First-principles data

We ran PBEsol at r2SCAN's lattice on the (Hf_La + Si_La) complex in hexagonal La₂O₃ [P-3m1] (q = +2 e, O site (CN = 4), C1 symmetry, approximately Cs) and found that its average Si–O bond length over 4 bonds to the defect Si is 1.671 Å. When the (Al_Hf + Si_Hf) complex in HfO₂ [Pca2₁] (C1 geometry, q = -1) is calculated with RPBE at r2SCAN's lattice, the average Si–O bond length over 4 bonds to the defect Si is 1.676 Å.